First-principles data

At the r2SCAN+SOC level, Ga2 N1 Ta4 (100) in Pbam, No. 55 (7.2 Å thick film) (remark: doubtful: it includes the strain energy of another functional's geometry) shows a surface energy σ of 2.56 J m⁻². According to PBEsol, Au4 Ba1 Pd2 (100) in I4/mmm, No. 139 (10.5 Å thick film) has a work function of 4.56 eV. According to r2SCAN+D3(BJ), a two-dimensional (2D) nanosheet of Se3 Ta1 in P2_1/m, No. 11 (2 monolayers) has a work function of 5.17 eV. At the PBEsol level, Ag2 Ge1 Mg1 S4 (100) in I-4, No. 82 (14.1 Å thick film) shows a CBM depth below vacuum of 4.97 eV. At the PBEsol level, Co1 Ge1 Mn1 Ti1 in F-43m, No. 216 shows a lowest Γ-point phonon frequency excluding acoustic modes (imaginary reported as negative) of 234.8 cm-1. According to EAM (force field), Al3 Cu2 Ni1 Zr3 in P-62m, No. 189 has a K_0 of 119 GPa. According to mTASK, Cu substituting for Ge in double perovskite MgLa2GeO6 (1 out of 4) has a theoretical maximum gap around the Fermi energy of 4.221 eV and a theoretical HOMO-LUMO energy gap ΔE_HL of 0.000 eV. At the vdW-DF2 level, the (110) surface of TiNb in I4/mmm (14.7 Å film) shows an average DOS within approximately ±0.2 eV of the Fermi level of 1.648 states/eV per atom.